Simulation summary

With PET-OMat-S (machine-learned potential), we obtain for the (010) surface of ordered In0.6Al0.4P0.6As0.4 (space group Cm) (thickness t = 4.1 Å) a surface energy of 0.5 J/m². Calculations on the (010) surface of TiCoNi2Al2 (space group Amm2) (8.1 Å film) with EAM (force field) yield a surface energy of 1.4 J/m². With LDA, we obtain for the (100) surface of LaAgAl3 (space group I4mm) (13.1 Å film) (remark: doubtful: it includes the strain energy of another functional's geometry) a surface energy of 1.4 J/m². With BLYP, we obtain for the (11-20) surface of GeSiCSn (space group R3m) (thickness t = 3.7 Å) (remark: doubtful: it includes the strain energy of another functional's geometry) a surface energy of 0.6 J/m². With LDA, we obtain for the (010) surface of HgCd2STe2 (space group Imm2) (thickness t = 8.9 Å) (remark: doubtful: it includes the strain energy of another functional's geometry) a surface energy of 0.3 J/m². Calculations on the (11-20) surface of LiScS2 (space group R-3m) (5.5 Å film) with PBEsol (remark: doubtful: it includes the strain energy of another functional's geometry) yield a surface energy of 1.1 J/m². With vdW-DF-cx, we obtain for the (001) surface of GaCsS2-mC16 (thickness t = 8.3 Å) (remark: doubtful: it includes the strain energy of another functional's geometry) a surface energy of 0.5 J/m². Calculations on the (010) surface of Mg2SnO4 (space group Pbam) (4.9 Å film) with PET-OMat-S (machine-learned potential) yield a surface energy of 0.9 J/m². With PBEsol, we obtain for the (010) surface of InCuSeS (space group Cc) (thickness t = 4.0 Å) a surface energy of 0.4 J/m². Calculations on the (100) surface of WTaN2 (space group Imm2) (thickness t = 7.3 Å) with MACE-MPA-0 (machine-learned potential) yield a surface energy of 2.2 J/m². Calculations on the (11-20) surface of ilmenite-type SnMgO3 (thickness t = 5.2 Å) with PBE+D3 (remark: doubtful: it includes the strain energy of another functional's geometry) yield a surface energy of 1.7 J/m². With WC, we obtain for the (11-20) surface of ordered Cd0.5Hg0.5Se0.5Te0.5 (space group P3m1) (thickness t = 9.1 Å) (remark: doubtful: it includes the strain energy of another functional's geometry) a surface energy of 0.2 J/m². Calculations on the (010) surface of beta-AlLi5O4 (thickness t = 9.6 Å) with WC (remark: doubtful: it includes the strain energy of another functional's geometry) yield a surface energy of 1.0 J/m². With optB88-vdW, we obtain for the (101) surface of SrCo2As2 (space group I4/mmm) (3.7 Å film) (remark: doubtful: it includes the strain energy of another functional's geometry) a surface energy of 1.2 J/m². Calculations on the (001) surface of InSc2N3 (space group Immm) (thickness t = 9.6 Å) with MACE-MPA-0 (machine-learned potential) yield a surface energy of 2.5 J/m². With PET-OMat-S+D3(BJ) (machine-learned potential), we obtain for the (010) surface of γ-Y2Si2O7 (thickness t = 16.2 Å) a surface energy of 1.2 J/m². Calculations on the (110) surface of ordered PbS0.25Se0.75 (space group P4/mmm) (thickness t = 6.0 Å) with PET-OMat-S (machine-learned potential) yield a surface energy of 0.1 J/m². With LDA, we obtain for the (10-10) surface of ThRhAl (space group P-62m) (18.4 Å film) (remark: doubtful: it includes the strain energy of another functional's geometry) a surface energy of 1.7 J/m². In the lab, TaC (phase not stated) shows a mean surface energy of 1.29 J/m² (1373 K). Calculations on the (11-20) surface of WC-type TaC (thickness t = 9.2 Å) with PBEsol (remark: doubtful: it includes the strain energy of another functional's geometry) yield a surface energy of 2.9 J/m². Calculations on the (100) surface of Al4CuRu (space group P4/nmm) (thickness t = 4.1 Å) with PBE yield a surface energy of 1.3 J/m². Calculations on the (001) surface of TiV3O8 (space group Immm) (9.8 Å film) with PBE yield a surface energy of 0.4 J/m². Calculations on the (11-20) surface of PdPtTe2 (space group R3m) (4.0 Å film) with PBEsol yield a surface energy of 0.6 J/m². Calculations on the (001) surface of RuTiGe (space group P4/nmm) (thickness t = 6.1 Å) with revPBE yield a surface energy of 0.8 J/m². With PBE, we obtain for the (11-20) surface of CdHgTe2 (space group R3m) (7.0 Å film) a surface energy of 0.2 J/m². Calculations on the (001) surface of TeO2 (space group P43212) (thickness t = 9.3 Å) with PBEsol yield a surface energy of 0.6 J/m². Calculations on the (11-20) surface of AlBN2 (space group P3m1) (thickness t = 8.6 Å) with PET-OMat-S (machine-learned potential) yield a surface energy of 0.9 J/m². Calculations on the (010) surface of LiSbSe2 (space group Cm) (8.6 Å film) with SevenNet-0 (machine-learned potential) (remark: doubtful) yield a surface energy of 0.1 J/m². With PBE, we obtain for the (100) surface of MoPtNi (space group Imm2) (4.0 Å film) (remark: doubtful: it includes the strain energy of another functional's geometry) a surface energy of 2.6 J/m². Calculations on the (11-20) surface of Ag2BaS2 (space group P-3m1) (thickness t = 6.5 Å) with PBEsol yield a surface energy of 0.5 J/m². With PBEsol, we obtain for the (100) surface of Hf3Ge2 (space group P4/mbm) (14.2 Å film) a surface energy of 2.4 J/m². With r2SCAN, we obtain for the (010) surface of WP2 (space group Cmc21) (22.3 Å film) (remark: doubtful: it includes the strain energy of another functional's geometry) a surface energy of 1.5 J/m². Calculations on the (111) surface of L12 Fe3Ge (thickness t = 4.1 Å) with PBE (remark: doubtful: it includes the strain energy of another functional's geometry) yield a surface energy of 1.5 J/m².